DFT results

Task: estimate the r²SCAN result for tetragonal nickel indium telluride (Ni6InTe2) (space group I-4m2).
Answer: net magnetic moment 0.00 μB/atom

Task: estimate the r2SCANh result for triclinic Sr16AlGe7O32 (space group P1) (remark: the magnetic order is undecided).
Answer: net magnetic moment 0.02 μB/atom

Task: estimate the r2SCAN+U result for spinel monocalcium ferrite.
Answer: net magnetic moment 0.00 μB/atom

Q: What does r²SCAN give for SmZrPt6 (space group P4/mmm) (remark: 4f moments left out)?
A: The net magnetic moment is 0.00 μB/atom.

Q: What does r²SCAN give for orthorhombic Sc5Ge2Sb2 (space group Cmce) (remark: the magnetic order is undecided)?
A: The net magnetic moment is 0.07 μB/atom.

Q: What does HSE06 give for monoclinic Ag2Al2TeS3 (space group C2)?
A: The net magnetic moment is 0.00 μB/atom.

Task: estimate the r2SCAN+U+rVV10 result for orthorhombic zinc manganese chloride (ZnMnCl4) (space group Cmcm).
Answer: net magnetic moment 0.00 μB/atom

Task: estimate the r2SCAN+rVV10 result for orthorhombic rubidium yttrium zinc sulfide (RbYZnS3) (space group Cmcm).
Answer: net magnetic moment 0.00 μB/atom

Task: estimate the r²SCAN result for Nb5Ga3B (space group P63/mcm).
Answer: net magnetic moment 0.00 μB/atom

Q: What does optB86b-vdW give for InAsSe (space group Pnma)?
A: The net magnetic moment is 0.00 μB/atom.

Q: What does r²SCAN give for ZrNiAl-type DyPdAl (remark: 4f moments left out)?
A: The net magnetic moment is 0.00 μB/atom.

Q: What does r²SCAN give for monoclinic lutetium palladium oxide (Lu2PdO4) (space group P21/c)?
A: The net magnetic moment is 0.00 μB/atom.

Task: estimate the LDA result for Ti3ON (space group Imm2).
Answer: net magnetic moment 0.00 μB/atom

Q: What does r²SCAN give for rhombohedral potassium zinc phosphide (K4ZnP2) (space group R-3m)?
A: The net magnetic moment is 0.00 μB/atom.

Q: What does r²SCAN give for orthorhombic BaMg2Pt intermetallic (space group Cmcm)?
A: The net magnetic moment is 0.00 μB/atom.

Q: What does r2SCAN+rVV10 give for alpha-GeTe (space group R3m)?
A: The net magnetic moment is 0.00 μB/atom.